Calculated properties

Within PBE+U, MgNi<sub>2</sub>O<sub>4</sub> (I4<sub>1</sub>/amd, No. 141) is found to have a net moment of 0.3 μB/atom.
BiCrS2Br2 (Pmm2) (+1.2% uniaxial strain along [010]) was studied in rev-vdW-DF2, where its net moment equals 0.5 μB/atom.
MnAu (Pm-3m) (+1% uniaxial strain along [001], other dimensions held) was studied in vdW-DF, where its net moment equals 0.0 μB/atom.
Within LDA, PbBiFeTiO<sub>6</sub> (Imm2, No. 44) ((100) in-plane biaxial strain of -0.5%) is found to have a net moment of 0.5 μB/atom.